First-principles data

- Cu2GeSb2S6 in C2: optB86b-vdW net magnetization 0.00 μB per atom
- FeNaSe2 in P1, triclinic: HSE06 calculated energy gap 1.71 eV
- SnZnNi6 in P-6m2, hexagonal: r2SCAN (remark: the magnetic order is undecided) maximum local magnetic moment 0.42 μ_B, μ_0M_s 0.00 T, absolute spin polarisation at the Fermi level 0.00 %, energy change from FM to the most stable non-FM ordering -3 meV per magnetic atom
- BaSrHfFePN2H in P4/nmm: r2SCAN E_f -1.01 eV/atom
- magnesium selenide (MgSe) in Pnma, orthorhombic: r2SCAN G 12 GPa, Young's modulus 32 GPa
- TiSb2 in I4/mcm: r2SCAN ρ_calc 7.44 g cm⁻³, E_coh per atom 3.68 eV/atom, density of states at the Fermi level 0.178 per eV per atom
- Mg2CoO4 in Imma: r²SCAN+U ρ_calc 4.05 g cm⁻³, energy above the convex hull of competing phases 77 meV/atom
- MnSc3C4 in Immm, orthorhombic: r2SCAN ρ_calc 4.33 g cm⁻³, energy above the convex hull of competing phases -32 meV/atom, E_coh per atom 6.27 eV/atom, density of states at the Fermi level 0.25 per eV per atom